At the r2SCAN level, NiPd3Si3Ge (Pm) shows a formation energy from the elements of -0.5 eV/atom.

At the HSE06 level, a neutral Hf vacancy in a sheet of TiHf2Se2Te4 (27-atom cell) (remark: doubtful: the average over energy may be far from the value at the Fermi level itself, and can even change the other way) shows an electronic density of states near the Fermi level (within about 0.4 eV) of 0.107 states/eV per atom.

According to PBEsol, the CuCoSr2P2(11-20) surface (P-6m2) (3.9 Å film) has a surface formation energy of 1.1 J m⁻².

At the PET-OMat-S (machine-learned potential) level, Cd substituting for Ga (next to 6 Ga, 1 Pd and 7 Ru) in Ga6PdRu5 (C2/m) (1 in 12) shows a substitutional energy of 1.6 eV.

According to PET-OMat-S (machine-learned potential), the Pd3Mo2(110) surface (I4/mmm) (3.8 Å film) has a surface formation energy of 1.9 J m⁻².

According to PBEsol, Al4PbBaO8 (Pm) has an average volume per atom of 15 Å^3/atom.

At the PET-OMAD-S (machine-learned potential) level, Sc2PdAg (Fm-3m) shows a formation energy from the elements of -0.6 eV/atom.

According to SCAN+rVV10, Ni substituting for Co in Ga3Co2Sr (Cmcm) (1 in 8) has an electronic density of states near the Fermi level (within about 0.4 eV) of 0.639 states/eV per atom.

According to LDA, the neutral F self-interstitial in NiPtF2 (R-3m) (36-atom cell, from the pure elements) (remark: doubtful: it includes the strain energy of another functional's geometry) has an E_form of -2.6 eV.

At the SCAN+rVV10 level, a two-dimensional crystal of ScSe2 (P-1) (3 layers) shows a conduction band minimum below the vacuum level of 4.7 eV.

At the PBEsol level, Na substituting for Ge in Heusler Co2MnGe (12.5% Na) shows a unit cell dimension a of 5.662 angstrom, an average of the 8 shortest interatomic distances from the doping site of 2.535 angstrom and a ΔV_atom/V_atom of 0.488 %.

At the HSE06 level, neutral As on the Al site (site 3 of 6) in Al6GaPAs6 (R3m) (42-atom cell, from the pure elements) (remark: doubtful: it includes the strain energy of another functional's geometry) shows an E_form of 2.8 eV.

According to HISS, Al substituting for Sn in In6Sn (R-3) (1 in 5) (remark: doubtful) has an electronic density of states near the Fermi level (within about 0.4 eV) of 0.457 states/eV per atom.

According to r2SCAN, the FeNi3(110) surface (P4/mmm) (3.5 Å film) has a surface formation energy of 2.5 J m⁻².

According to LDA, Si substituting for Bi (next to 8 Bi and 4 Ca) in CaLaBi6 (P4/mmm) (1 in 24) has an electronic density of states near the Fermi level (within about 0.4 eV) of 0.582 states/eV per atom.

At the HSE06 level, K substituting for Rb (site 1 of 2) in Mo3Rb2As3 (P-6m2) (1 in 8) shows an electronic density of states near the Fermi level (within about 0.4 eV) of 0.303 states/eV per atom.

According to LDA, the InMgCa(001) surface (Pnma) (8.7 Å film) (remark: doubtful: it includes the strain energy of another functional's geometry) has a surface formation energy of 0.9 J m⁻².

At the PET-MAD-S 1.6 (machine-learned potential) level, the (10-11) surface of Ag2Al3 (R-3m) (7.6 Å film) shows a surface formation energy of 1.1 J m⁻².

At the PBEsol level, a (001) slab of Sn6Pd4La (about 10 Å thick (on the ordered crystal's own axes)) (remark: doubtful) shows an electronic density of states near the Fermi level (within about 0.2 eV) of 0.404 states/eV per atom.

According to EAM (force field), Al2CuNi (Fm-3m) (remark: without LO-TO splitting) has a top zone-centre optical mode of 257 cm-1.

At the PBEsol level, a neutral Rh vacancy in Rh4WMg3 (I4/mmm) (32-atom cell) shows an electronic density of states near the Fermi level (within about 0.4 eV) of 0.458 states/eV per atom.

According to r2SCAN, In5LiLa (P4/mmm) has an electronic density of states near the Fermi level (within about 0.4 eV) of 0.408 states/eV per atom.

According to HSE06, stannite SnCdCu2Te4 (remark: doubtful) has a theoretical largest gap near EF of 0.771 eV.

At the BEEF-vdW level, B substituting for Cu in chalcopyrite copper aluminium diselenide (1 in 8) (remark: doubtful: it includes the strain energy of another functional's geometry) shows a substitutional energy of 4.3 eV.

According to r2SCAN, AgAu8Pd2 (C2/m) has an average volume per atom of 17 Å^3/atom.

According to MS0, RhSn4 (P4/nbm) has a theoretical bandgap of 0.0 eV.

According to r2SCAN, In substituting for Ga (site 6 of 6) in Ga6AlP4As3 (Imm2) (1 in 12) has a unit cell dimension a of 3.945 angstrom, a unit-cell parameter b of 3.944 angstrom, a lattice parameter c of 39.03 angstrom, an average of the 4 shortest interatomic distances from the doping site of 2.526 angstrom and a ΔV_atom/V_atom of 1.728 %.

According to HSE12s, a two-dimensional crystal of As2O3 (diarsenic trioxide) (C2) (2 layers) has a theoretical Eg (direct) of 5.478 eV. Experimentally, bulk As2O3 (monoclinic, P21/c) has a band gap of 4.0 eV.

At the HISS+SOC level, a (010) slab of TlLi2Cl3 (about 8 Å thick (on the ordered crystal's own axes)) shows a conduction band minimum below the vacuum level of 3.0 eV.

At the rVV10+SOC level, a two-dimensional crystal of PuBr3-type neodymium(III) bromide (1 layer) shows a largest on-site spin moment of 2.904 μB and a largest magnitude of the atomic orbital moment μL of 1.200 μB.

According to OFR2, SbAuF6 (P-1) has a theoretical largest gap near EF of 1.543 eV and a theoretical HOMO-LUMO gap of 1.543 eV.

At the HSE03 level, the RhWTi2(110) surface (P4/mmm) (4.4 Å film) (remark: doubtful: it includes the strain energy of another functional's geometry) shows a surface formation energy of 2.5 J m⁻².